Calculated properties

At the GW (G0W0@r²SCAN) level, Ca3NiMnO6 in R-3c shows a computed band gap of 3.6 eV. At the r²SCAN level, Sc4MgIn5 intermetallic in P4/mmm, #123 shows a computed band gap of 0.0 eV. According to r²SCAN+rVV10, C20H10Br2N2 in C2/c, #15 has an electron DOS effective mass of 3.6 m_e, an effective density of states at the conduction band edge at room temperature of 1.7e+20 cm⁻³, an energy separation to the next conduction band of 0.01 eV, a mh of 3.1 m_e, a valence-band density-of-states effective mass of 3.7 m_e and a 300 K effective density of valence-band states NV of 1.8e+20 cm⁻³. According to r²SCAN, Ba2GdBiO6 in C2/m has a mh* (16° from a) of 1.6 m_e, an effective mass of holes in the b direction of 3.0 m_e and an effective mass of holes at 16° to the ab-plane normal of 3.4 m_e. According to r²SCAN, Zr2Ti2C3 in C2/m has a lightness in the CIE L*a*b* color space of 72, a CIELAB a* of -2, a yellowness (b*) of 3 and a CIELAB chroma C* of 4. According to r²SCAN+rVV10, ordered Cd0.75Zn0.25Te in I-42m, #121 has a tellurium 5p occupation number per atom of 5.1 and a centroid of the occupied Te 5p PDOS (E_VBM = 0) of -2.10 eV. At the r²SCAN level, the yttrium indium gallium sulfide YInGa2S6 in C2/c, #15 shows a volume per atom of 23 A^3/atom. At the r²SCAN level, SrCoRhP2 in I-4m2 shows a strontium 4d density of states at the Fermi energy per eV per strontium atom of 0.34, a cobalt 3d density of states at the Fermi energy per eV per cobalt atom of 0.53, a rhodium 4d density of states at the Fermi energy per eV per rhodium atom of 0.37 and a phosphorus 3p density of states at the Fermi energy per eV per phosphorus atom of 0.29. According to r²SCAN+U, the sodium magnesium manganese oxide Na2MgMnO4 in P2/m, #10 has a magnesium electric field gradient (Vzz) of 1.45 ×10²¹ V/m², a ηQ(Mg) of 0.16, a magnitude of e²qQ/h at the Mg site of 6.99 MHz, a Mg NQR frequency ν_NQR (highest line) of 2.09 MHz, a manganese electric field gradient (Vzz) of -6.92 ×10²¹ V/m² and a ηQ(Mn) of 0.31. According to r²SCAN+rVV10, SrY5Te6 in C2/m has a plasma frequency of 3.86 eV, a √⟨v_F²⟩ of 5.92 ×10⁵ m/s, a ρ·λ of 20.8 ×10⁻¹⁶ Ω m², a lowest plasma frequency ωp of 3.37 eV, a maximum Drude plasma frequency of 4.34 eV and a ρλ along the most favorable axis of 17.0 ×10⁻¹⁶ Ω m². At the r²SCAN+SOC level, the strontium platinum tungsten oxide SrPtWO6 in P312, #149 shows a valence-band spin splitting of 410 meV and a conduction-band spin splitting Δc of 140 meV. According to r²SCAN+U, the aluminum chromium oxide Al2CrO5 in C2/c, #15 has a bulk modulus B of 231 GPa.